We ran r2SCAN on an O atom (bonded to 3 In at 2.03 to 2.09 Å) in amorphous InGaZnO4 of low density (5.24 g/cm³) (defect-free, quenched sample 6) (remark: such values missed their lab check; a learned potential made the glass) and found that its ¹⁷O C_Q is 5.70 MHz and its electric-field-gradient (EFG) asymmetry η is 0.45.